Simulation summary

B3LYP-D4/C-PCM with no outer waters run on [Zr(H₃SiO₄)₂(H₂O)₆]²⁺ complex in water, dodecahedral, singlet, ligand bound by 2 O, protonated at O ×6; ligand, in any protonation state: silicate finished: shortest Zr–O(ligand) bond length = 1.998 Å, longest bond length from Zr to the ligand's O = 2.006 Å, shortest Zr–OH2 bond length = 2.287 Å, longest Zr–water bond distance = 2.376 Å